{"formula": "rhombohedral sodium nickel germanide NaNi6Ge4", "sg": "R-3m, rhombohedral", "case": "slab: large", "xc": "r2SCAN meta-GGA", "remark": "−1.64 eV on another face", "ΔE_COOH* (r2SCAN) [eV]": -0.91}
{"formula": "tetragonal intermetallic SrMgAu5", "sg": "I-4m2, tetragonal", "case": "(110) facet", "xc": "r2SCAN meta-GGA", "ΔE_COOH* (r2SCAN) [eV]": -1.23, "ΔE_HCOO* (r2SCAN) [eV]": -2.41, "r2SCAN adsorption energy difference (COOH minus HCOO) [eV]": 1.178}
{"formula": "trigonal intermetallic Ca2Au6Sn", "sg": "P-3m1, trigonal", "case": "(10-10) facet", "xc": "r2SCAN meta-GGA", "ΔE_COOH* (r2SCAN) [eV]": -1.18, "ΔE_HCOO* (r2SCAN) [eV]": -1.91, "r2SCAN adsorption energy difference (COOH minus HCOO) [eV]": 0.73}
{"formula": "Zr2Fe3Ge", "sg": "P63/mmc", "case": "(0001) surface", "xc": "r2SCAN meta-GGA", "ΔE_COOH* (r2SCAN) [eV]": -2.26}
{"formula": "triclinic iron scandium selenide Fe2ScSe4", "sg": "P-1, triclinic", "case": "(011) facet", "xc": "r2SCAN meta-GGA", "ΔE_COOH* (r2SCAN) [eV]": -0.05, "ΔE_HCOO* (r2SCAN) [eV]": -0.07, "r2SCAN adsorption energy difference (COOH minus HCOO) [eV]": 0.013}
{"formula": "Laves phase U2Fe3Ge", "case": "(0001) facet", "xc": "r2SCAN meta-GGA", "ΔE_COOH* (r2SCAN) [eV]": -1.63, "ΔE_HCOO* (r2SCAN) [eV]": -2.86, "r2SCAN adsorption energy difference (COOH minus HCOO) [eV]": 1.232}
{"formula": "MnFeCo6", "sg": "Amm2", "case": "(122) surface", "xc": "r2SCAN meta-GGA", "ΔE_COOH* (r2SCAN) [eV]": -1.46}